First-principles data

formula, system, functional, remark, average polar displacement of Ca along a [Å], mean Ca polar displacement ⟨u_b⟩ [Å], average polar displacement of Ca along c [Å], polarization estimated from nominal ionic charges [μC/cm²]
Zn-doped rock-salt CaO (8 Zn replacing Ca in 16 formula units), "single SQS, zero stress, space group P1, pseudocubic axes with a ≤ b ≤ c", DFT (LDA), not checked against measurements; includes local shifts around the defects, 0.008, 0.003, 0.007, 3.9